Calculated properties

1. lithium aluminum tungsten oxide LiAlW2O8 (P-3m1, trigonal): HSE06+BSE binding energy of the lowest direct exciton 2.419 eV, energy of the lowest bright exciton 3.875 eV, onset of strong absorption (10 per μm) 5.061 eV, reflectance at 589 nm 9.226 %, refractive index at 589 nm 1.873
2. Tl2NbSCl5 (I4mm, tetragonal): DFT-HSE06 calculated smallest direct gap 3.074 eV, hole mass (harmonic mean over directions) 0.798 m_e
3. samarium zinc germanide SmZn2Ge2 (I4/mmm, tetragonal): PET-OMat-S (machine-learned potential) (remark: doubtful: it relaxed to a cell whose proportions differ from the given one's by over 8%) bulk modulus 76 GPa
4. V3Zn intermetallic (Pm-3m, cubic), AFM, alternating (111) planes: DFT (LDA) (remark: doubtful: it includes the strain energy of another functional's geometry) energy relative to the ferromagnetic start -0.11 meV per V atom
5. Tl4MnSnF12 (R-3m), +0.5% biaxial strain in the (0001) plane: DFT-r2SCAN strain normal to the (0001) plane -0.614 %
6. LuPd5Al2 intermetallic (I4/mmm, tetragonal): PBEsol+SOC density of states within about 0.2 eV of the Fermi level 0.253 states/eV per atom
7. zirconium lead carbide Zr3PbC (Cmcm, orthorhombic): MACE-MPA-0 (machine-learned potential) volume 19.3 Å³/atom
8. Sb2AlP2As (I4/mmm, tetragonal): N12-SX calculated band gap 0.00 eV